* 1T-SnSe2 in P-3m1: r²SCAN+rVV10 binding energy of the indirect exciton with the ions' screening 0.0188 eV, binding energy of the lowest exciton with the ions' screening 0.0188 eV, radius of the lowest exciton with the ions' screening 23.9 Å, share by which the ions weaken the binding of the lowest exciton, be it direct or indirect 55 %, phonon energy under which nine tenths of the ions' screening lies 26 meV